r2SCAN predicts that monoclinic SnGeO4 (space group P2/c, #13) has a calculated density of 6.77 g/cm3, an energy above the lowest-energy combination of other phases of 35 meV atom⁻¹ and an atomisation energy per atom of 4.89 eV atom⁻¹.

r2SCAN+rVV10 with independent particles and HSE06's gap, at long wavelengths predicts that orthorhombic K2CuGaP2 (space group Pmmn, #59) has a zero-frequency birefringence at the independent-particle level of 1.201 and a n(0) (IPA) of 3.00.

r2SCAN gives monoclinic Tl2Ti4O9 (space group C2/m, #12) a ΔH_f of -2.8 eV atom⁻¹.

r2SCAN gives NiPt2Zn (space group P4/mmm) a calculated density of 15.67 g/cm3, an energy above the lowest-energy combination of other phases of 18 meV atom⁻¹, an atomisation energy per atom of 4.74 eV atom⁻¹ and a total DOS at the Fermi energy of 0.54 per eV per atom.

HSE06 predicts that rhombohedral Tl3In2Cl7 (space group R3, #146) has a theoretical band gap of 3.4 eV.

phonons alone in r2SCAN, at 300 K predicts that PdAu (space group P-6m2) has an electron MFP at 300 K from r²SCAN of 22.0 nm.

r2SCAN predicts that cubic iridium diphosphide (space group Pa-3, #205) has a magnetization M of 0.0 Bohr magnetons per atom.

r2SCAN+rVV10 with independent particles and r2SCAN+rVV10's gap, where absorption reaches 1 per μm gives tetragonal MgCdSn2P4 (space group I-4, #82) a threshold energy hν for an absorption coefficient of 1 per micron of 1.45 eV.